First-principles data

formula, space group, method, volume [Å³/atom]
OS3Ti2, Amm2, DFT (PBEsol), 16